First-principles data

At the RPBE level, O8ScTa2V (space group Imm2, no. 44) shows a net magnetization of 0.17 μB per atom.
According to HSE06 hybrid DFT, 2H-BaMnO3 (space group P63/mmc, no. 194) has a net magnetization of 0.60 μB per atom.
At the GGA-PBEsol level, α-O4Sr2V shows a net magnetization of 0.12 μB per atom.
At the GGA-PBE level, the (001) face of beta-BFe (8.0 Å thick) shows a net magnetization of 0.89 μB per atom.